Computed values

* LaSSe (#12), anion: S: r2SCAN reaction energy for hydrolysis to H$_2$S -0.37 eV per H₂O
* FeRu (Pm-3m): r2SCAN formation enthalpy 0.1 eV/atom
* Zn2CoO3 (Cmc21): r2SCAN net magnetization 0.0 μ_B/atom
* O$_4$PbRa$_2$ (#12): r2SCAN net magnetization 0.0 μ_B/atom